DFT results

formula	space group	system	measured	theory	remark	result
monoclinic Y₃InSe₅ (yttrium indium selenide)	P2₁/m	-	-	r2SCAN+rVV10	-	atomic volume 28.1 Å3/atom
monoclinic Ba₂As₇Br	P2₁/m	-	-	DFT (r2SCAN)	-	modulus of elasticity in shear 9 GPa; Young's modulus 25 GPa
orthorhombic Zr₂AuN (zirconium gold nitride)	Cmcm	(0 0 1) face	-	DFT (r2SCAN)	-	γ_surf 1.75 J/m2
Li2Sc2Hf3N6	R-3m	-	-	DFT (r2SCAN)	-	average surface energy of the equilibrium crystal shape 0.81 J/m2; largest {hkl} Wulff area fraction 62 %; flatness of the Wulff polyhedron 3.77; particle elongation (Gibbs–Wulff construction) 1; particle sphericity from the Wulff construction 0.65; nanoparticle formation energy (size 5 nm) -1.714 eV/atom
monoclinic Cs₂BaSiO₄	C2/m	-	-	hybrid DFT (HSE06)	-	calculated smallest direct band-gap energy E_g,dir 4.98 eV
rhombohedral Ti₃WC₄ (titanium tungsten carbide)	R3̄m	-	-	DFT (r2SCAN)	-	heat of formation -0.80 eV/atom
tetragonal NaGdRu₃Si₃ (sodium gadolinium ruthenium silicide)	P4/nmm	-	-	DFT (r2SCAN)	the magnetic order is undecided	largest local moment 7.06 Bohr magnetons; volume magnetization μ_0M 0.58 T; spin polarization ratio at the Fermi energy (absolute value) 12 %; ferromagnetic stabilization energy relative to the lowest competing magnetic order 0.0 meV per magnetic atom
merenskyite (PdTe₂)	-	-	density = 8.29 g/cm³ (CdI2 type, polycrystal)	r2SCAN+rVV10	-	mass per unit volume 8.18 g/cm3; cohesive energy per atom 3.50 eV/atom; total DOS at the Fermi energy 0.473 per eV per atom
rhombohedral LaB₂C	R3̄m	-	-	DFT (r2SCAN)	-	heat of formation -0.52 eV/atom
Ti3Pt2C2	P2/m	-	-	DFT (r2SCAN)	-	calculated band-gap energy 0.00 eV
Ca3GeS4	Fmm2	-	-	DFT (r2SCAN)	-	net magnetization 0.00 μB/atom
monoclinic WO₃ (tungsten oxide)	P2₁/c	-	WO3 (triclinic, P-1): density = 7.16 g/cm³	r2SCAN+U	-	mass per unit volume 5.81 g/cm3
monoclinic TlBa₁₅W₇TcO₄₀	Cm	-	-	hybrid DFT (HSE06)	-	net magnetization 0.00 μB/atom
tetragonal CsRuIrAs₂ (cesium ruthenium iridium arsenide)	I4̄m2	(0 0 1) face	-	DFT (r2SCAN)	-	γ_surf 0.32 J/m2
triclinic Bi₂Mg₆O₉ (bismuth magnesium oxide)	P1̄	-	-	DFT (r2SCAN)	-	mass per unit volume 5.96 g/cm3; E_compound − E_competing phases 45 meV/atom; cohesive energy per atom 4.81 eV/atom
orthorhombic SbF₃	Ama2	(1 2 0) face	-	r2SCAN+rVV10	-	γ_surf 0.37 J/m2